First-principles data

According to r2SCAN, tetragonal CsSnI2Cl (space group P4/mmm) (remark: doubtful: the cell and its end members may not have kept one structure) has an energy of mixing from CsSnI3 and CsSnCl3 in the Pm-3m structure of 7.141 meV/atom.
According to PET-OMAD-S (machine-learned potential), tetragonal CsSnICl2 (space group P4/mmm) (remark: doubtful: the cell and its end members may not have kept one structure) has an energy of mixing from CsSnI3 and CsSnCl3 in the Pm-3m structure of 12.39 meV/atom.